Calculated properties

Crystal & Case & Method & Remark & log10 of the uptake rate ratio of Cu(111) to AlN at 150 °C & log10 of the uptake rate ratio of Cu(111) to AlN at 250 °C & log10 of the uptake rate ratio of Cu(111) to AlN at 350 °C \\
\hline
clean Cu(111) vs. AlN(0001) with 75% of the top-layer Al atoms capped by NH$_2$ and the other 25% by NH$_3$ & initial uptake of HfI4 with no inhibitor, precursor gas at 10 Pa & transition-state theory on rev-vdW-DF2//r2SCAN+rVV10 (no better than guessing on published processes) & this method missed its lab check on sticking probabilities; first steps on ideal surfaces, not a film's selectivity; this approach missed its lab check on selectivity; uptake on Cu(111) may be too high & 0.0 & 0.0 & -0.8 \\